DFT results

With r²SCAN, we obtain for Va<sub>Al</sub> (q = 0) in Ca<sub>2</sub>RhAl<sub>3</sub> (space group R-3m) (24-atom supercell) a mean outward relaxation of the nearest neighbours around the defect of 0.070 angstrom and a largest host-atom relaxation distance of 0.191 angstrom.
With BEEF-vdW, we obtain for HfAu<sub>5</sub> (space group C2/m) (remark: doubtful: it includes the strain energy of another functional's geometry) an E<sub>form</sub> of -0.23 eV/atom.
Calculations on TaRh<sub>3</sub>(0001) (space group P6<sub>3</sub>/mmc) (thickness t = 4.4 Å) with r2SCAN+SOC yield a density of states within about 0.2 eV of the Fermi energy of 1.027 states/eV per atom.
Calculations on ScCr<sub>2</sub>Te<sub>4</sub> (space group C2/m) with GGA-PBEsol yield a minimum interatomic distance of 2.681 angstrom.
Calculations on a neutral O vacancy (site 5 of 8) in LiV3O8 (space group P21/m) (48-atom cell) with r²SCAN yield a mean outward relaxation of the nearest neighbours around the defect of 0.389 angstrom and a largest host-atom relaxation distance of 0.419 angstrom.
Calculations on SrMgRh<sub>4</sub> (space group F-43m) with PBEsol+DMFT yield a highest long-lived on-site d-electron moment in the paramagnetic (PM) phase of 0.146 Bohr magnetons and a highest instantaneous on-site magnetic moment of the d electrons of 1.184 Bohr magnetons.
Calculations on Pd<sub>Cu</sub> in Sr<sub>2</sub>CuO<sub>3</sub> (space group Immm) (on 1 of 5 sublattice sites) with GGA-PBEsol yield a ΔE<sub>sub</sub> of 0.00 eV.
Calculations on Co<sub>3</sub>PdNi<sub>4</sub> (space group Pmm2) with PBEsol+DMFT yield a highest long-lived on-site d-electron moment in the paramagnetic (PM) phase of 1.344 Bohr magnetons and a highest instantaneous on-site magnetic moment of the d electrons of 1.781 Bohr magnetons.